Crystal & Symmetry & System & Method & Remark & Result \\
\hline
4H-SiC & - & B substitutional on Si paired with a F substitutional on C, 4H polytype, charge +1, spin 1/2, on the hexagonal site of Si and the quasi-cubic site of C, about C1 symmetry, nucleus: C with 4 Si at 1.88 to 1.89 Å, 4.59 Å from the atom with the most spin & HSE06 & this charge is never the stable one & isotropic ¹³C hyperfine coupling a 18.0 MHz; axial ¹³C hyperfine coupling b (A∥ = a + 2b) 1.30 MHz; net spin on the atom (in its Voronoi cell) 0.014 electrons; net s spin on the atom (in its PAW sphere) 0.003 electrons; net p spin on the atom (in its PAW sphere) 0.007 electrons \\
C & Fd-3m & substitutional Be atom paired with a C vacancy, charge +1, spin 1/2, about Cs symmetry, nucleus: C with 4 C at 1.54 to 1.57 Å, 2.44 Å from the atom with the most spin & r²SCAN on HSE06 geometries & may not be the lowest state of this charge; in a test radical the isotropic part was over 25% off the all-electron value & isotropic ¹³C hyperfine coupling a 14.0 MHz; axial ¹³C hyperfine coupling b (A∥ = a + 2b) 2.64 MHz \\